First-principles data

* monoclinic HfS₂Se₂Ti (P2/m): r²SCAN+D3(BJ) ⟨d⟩ from the Ti site to its 6 NNs 2.524 Å
* monoclinic As₃P₂SbSc₃Ti₃ (Cm): PBEsol ⟨d⟩ from the Ti site to its 6 NNs 2.618 Å
* monoclinic In₂Se₃Ti (P2₁/m): rev-vdW-DF2 ⟨d⟩ from the Ti site to its 6 NNs 2.604 Å
* TiSnS2Se2 (C2/m): r²SCAN+rVV10 ⟨d⟩ from the Ti site to its 6 NNs 2.534 Å